Simulation summary

Task: estimate the LAK result for GeHfSiN4 (space group P21/m) (remark: doubtful: it includes the strain energy of another functional's geometry).
Answer: enthalpy of mixing ΔH_mix from the P21/m end members GeSi2N4 and GeHf2N4 62.32 meV atom⁻¹